## BaAg2SnS4 (barium silver tin sulfide) [I222]
r²SCAN+SOC results
remark: The undoped crystal's own electrons and holes change the coefficient by 10 μV/K or more up to 10¹⁸ per cm³ at 900 K, and the second set's often at heavier doping and lower temperature too. Those values hang on the gap, and on giving electrons and holes the same relaxation time. r2SCAN usually makes a gap too narrow. HSE06 gives these bands a gap of 1.38 eV
ratio of a-axis electrical conductivity to relaxation time at 600 K without doping: 0.0013 ×10¹⁸ per Ω m s
ratio of a-axis electrical conductivity to relaxation time at 900 K without doping: 0.032 ×10¹⁸ per Ω m s
intrinsic b-axis conductivity per unit relaxation time (σ_b/τ) at T = 600 K: 0.0011 ×10¹⁸ per Ω m s
intrinsic b-axis conductivity per unit relaxation time (σ_b/τ) at T = 900 K: 0.027 ×10¹⁸ per Ω m s
c-axis electrical conductivity per relaxation time σ/τ of the undoped material at 600 K: 0.00065 ×10¹⁸ per Ω m s
c-axis electrical conductivity per relaxation time σ/τ of the undoped material at 900 K: 0.016 ×10¹⁸ per Ω m s

## vacancy-ordered double perovskite Cs2PtI6
r²SCAN+SOC results
remark: The undoped crystal's own electrons and holes change the coefficient by 10 μV/K or more up to 10¹⁹ per cm³ at 600 K and up to 10²⁰ at 900 K, and the second set's often at heavier doping and lower temperature too. Those values, of which some even have their sign reversed, hang on the gap, and on giving electrons and holes the same relaxation time. r2SCAN usually makes a gap too narrow. HSE06 gives these bands a gap of 1.04 eV
intrinsic carrier concentration at 300 K: 2e+15 cm⁻³
intrinsic carrier concentration at 600 K: 8.7e+17 cm⁻³
intrinsic carrier concentration at 900 K: 9.4e+18 cm⁻³

## CaSeF6 [R-3], holes
HSE06+SOC results
S (300 K, doping 1e+18 cm⁻³): 707 uV/K
S (300 K, doping 1e+19 cm⁻³): 509 uV/K
S (300 K, doping 1e+20 cm⁻³): 319 uV/K
S (300 K, doping 1e+21 cm⁻³): 155 uV/K

## W-Pt compound WPt [Pmma]
r2SCAN results
ρ_a(300 K): 14 uOhm cm
electrical resistivity along the b axis at 300 K: 12 uOhm cm
resistivity ρ_c at T = 300 K: 37 uOhm cm

## Cu2BeSnS4 (copper beryllium tin sulfide) [I-42m]
HSE06+SOC results
intrinsic Seebeck coefficient at 600 K with DOS scattering: -920 uV/K
intrinsic Seebeck coefficient at 900 K with DOS scattering: -604 uV/K

## Ca2ZnPN [P21/m]
r2SCAN results
rms atomic displacement of calcium per Cartesian direction at 298 K: 0.088 angstrom
rms atomic displacement of zinc per Cartesian direction at 298 K: 0.089 angstrom
rms atomic displacement of phosphorus per Cartesian direction at 298 K: 0.091 angstrom
rms atomic displacement of nitrogen per Cartesian direction at 298 K: 0.086 angstrom

## Ru-V-Ga compound Ru2VGa [Fm-3m], V(2p) photoemission peak, reference: vanadium, in space group 229
r2SCAN results
Fermi-level-referenced binding energy (BE): 513.76 eV
ΔBE: 1.66 eV
initial-state core-level shift: 1.66 eV
core-hole screening contribution to the binding energy shift: 0.00 eV

## Y-Pd-Ag-In compound Y3Pd2AgIn3 [P-62m]
r2SCAN results
SC transition temperature (mu star = 0.10): 0.38 K
SC transition temperature (mu star = 0.16): 0.00 K

## Se2F [P1]
r²SCAN+rVV10 results
remark: without LO-TO splitting
top zone-centre optical mode: 456 cm-1

## Sr2Nb2O7 (strontium niobium oxide) [C2/m]
r2SCAN results
phonon cut-off frequency ν_max: 904 cm-1
frequency of the uppermost LO branch as q → 0: 898 cm-1
mean vibrational frequency: 336 cm-1
Debye temperature θ_D from the average phonon frequency: 644 K
maximum phonon gap width Δω_max: 179 cm-1
vibrational zero-point energy: 62.4 meV per atom

## MgZnSnO4 [Imma]
r2SCAN results
phonon free energy at 50 K: 68 meV per atom
phonon free energy at 100 K: 67 meV per atom
phonon free energy at 200 K: 60 meV per atom
phonon free energy at 298 K: 46 meV per atom
phonon free energy at 600 K: -34 meV per atom
phonon free energy at 1000 K: -196 meV per atom

## Ca2NF [Fd-3m]
r2SCAN results
electronic contribution to the dielectric constant: 4.03
ε_ion: 12.9
index of refraction: 2.01
birefringence Δn: 0.000
reflectance in the transparent region below the gap: 0.112
electronic contribution to the polarizability: 7.35 Å³ per formula unit

## ordered Mg0.2Cd0.8Te [R3m]
r²SCAN+rVV10 and r²SCAN results
electron polaron coupling constant α: 0.353
electron polaron stabilization energy: 7.9 meV
effective mass of the electron polaron: 0.12 m_e
hole Fröhlich coupling constant: 0.840
polaronic binding energy of a hole: 19 meV
mean polar LO phonon energy: 22 meV

## CaMg2Sb2 [P-3m1], at 600 K
r²SCAN+rVV10 results
median free path of the heat carriers: 23 nm
median velocity of the phonons responsible for heat conduction: 2.3 km s⁻¹
median τ_ph (heat carriers): 9.1 ps

## MgCrBO4 [Pnma], T/K = 600
r²SCAN+U results
lattice component of thermal conductivity (κ_l): 9.8 W/(m·K)
k_L (no isotope scattering): 10 W/(m·K)
lattice thermal conductivity at a crystallite size of 100 nm: 7.4 W/(m·K)
lattice thermal diffusivity: 2.5 mm²/s
isochoric volumetric heat capacity: 3.94 MJ/(m³ K)
heat-capacity-weighted anharmonic linewidth-to-frequency ratio in percent: 1.8

## BaSrZnO3 (barium strontium zinc oxide) [Cmcm]
r2SCAN results
maximum polar-mode LO frequency ω_LO: 536 cm-1